| compound | symmetry | method | WF [eV] |
|---|---|---|---|
| ScNbB4(11-24) surface | P6/mmm | r²SCAN | 3.94 |